- phosphorus vacancy in the vicinity of the interface between a pseudomorphic In0.5Ga0.5As layer and InP(001), 5.2 Å into the InP from interface 1, site bonded to 4 In: hybrid DFT (HSE06) (remark: one site in one model; a metastable level; this method missed its lab check) defect transition level (0/-1) above EV of In0.5Ga0.5As 0.49 eV, (0/-1) charge transition level below the CBM of In0.5Ga0.5As 0.02 eV, defect transition level (0/-1) above EV of InP 0.96 eV, (0/-1) charge transition level below the CBM of InP 0.36 eV